DFT results

Mg₂Ta₂V₂O₉ (space group P-3c1) | HSE | computed smallest direct gap 2.66 eV | density 6.65 g/cm3 | energy relative to competing phases 3 meV/atom
half-Heusler TiPdGe | r²SCAN | bulk modulus K 148 GPa
Sr₂MgFeSi₄O₁₂ (space group I4) | HSE | computed band-gap energy 4.32 eV
Zr2Cu3 (space group I4/mmm) | r²SCAN | bulk modulus K 132 GPa
La₃AuN (space group Cmcm) | GGA-PBEsol | density 8.51 g/cm3 | energy relative to competing phases 37 meV/atom | electronic density of states at the Fermi level N(EF) 1.03 per eV per atom
NaDyCu₆O₈ (space group Pm-3) | r2SCAN+U | density 6.79 g/cm3 | energy relative to competing phases 12 meV/atom
Cd2O(OH)F (space group R-3m) | HSE06+D3 | magnetic moment 0.00 μB per atom
Li₂HgCl₄ (space group Fd-3m) | r2SCAN+rVV10 | m*_DOS,e 0.38 mₑ | hole DOS mass 7.77 mₑ | minimum CB to CB+1 separation ΔE_min around the CBM 0.30 eV | effective electron mass mn* in the direction of lowest mass 0.39 mₑ | electron effective mass in the heaviest direction 0.39 mₑ | splitting between the spin-up and spin-down conduction band minima 0.00 eV
K₃Zn₂TaTe₆ (space group I4/mcm) | HSE | computed smallest direct gap 1.50 eV
Ti₁₆Ge₅N₁₂ (space group P-6m2) | GGA-PBEsol | bulk modulus K 218 GPa
Be₂ReO(OH)N₂ (space group Pmn2₁) | r2SCAN+rVV10 | formation energy per atom -1.62 eV per atom
Sc5O4N2 (space group P-3m1) | r²SCAN | mean atomic volume 11.2 Å3/atom
Ni₂GeAs₂TeO₁₂ (space group P312) | HSE | computed smallest direct gap 4.48 eV | density 5.71 g/cm3 | energy relative to competing phases 125 meV/atom
CuAlSn₂As₄ (space group I-4), point defect Vac_Cu[0] | r²SCAN | total magnetic moment difference (cell with one vacancy minus perfect cell) 0.00 Bohr magnetons
La₂OsO₅ (space group I4/m) | GGA-PBEsol | shear elastic modulus 58 GPa | Young modulus 154 GPa
Mg₉PdSi₁₀P₂₀ (space group P1), point defect Vac_Mg[0] | r²SCAN | total magnetic moment difference (cell with one vacancy minus perfect cell) 0.00 Bohr magnetons
WReB₄(0 1 3) surface (space group Pmma) | r²SCAN | vacuum work function 4.67 eV
Ti₂SiO₅ (space group I4₁/amd) | r2SCAN+U | magnetic moment 0.00 μB per atom
Mg2RhB6 (space group Pbam) | r²SCAN | formation energy per atom -0.30 eV per atom
KCu₃S₂ (space group R-3m) | r²SCAN | formation energy per atom -0.54 eV per atom
NaCaAlTeO₆ (space group R3) | HSE | formation energy per atom -2.13 eV per atom
LiAsTeO6 (space group P312) | r²SCAN | formation energy per atom -1.37 eV per atom
Mg3Be8Al6Ge2N16 (space group P-3m1) | r²SCAN | density 3.51 g/cm3 | energy relative to competing phases 95 meV/atom | cohesive energy 5.20 eV per atom
ZnPt₂Ru₃O₁₂ (space group Cmmm) | r²SCAN | magnetic moment 0.11 μB per atom